DFT results

CsPb2F6 (Fm-3m) was studied in r2SCAN+rVV10, where its net magnetic moment μ equals 0.00 μB per atom.
Within r2SCAN+U, K2FeGeO4 (I-4) is found to have a net magnetic moment μ of 0.00 μB per atom.
Within DFT (r2SCAN), K2WMo2ReO12 (P4/mmm) is found to have a net magnetic moment μ of 0.00 μB per atom.
Within DFT (r2SCAN), MgPb2 (P-3m1) is found to have a net magnetic moment μ of 0.00 μB per atom.